Calculated properties

Formula  Space group  Method  Calculated least direct gap [eV]
CuCo(CN)2  Cc  r²SCAN  0.91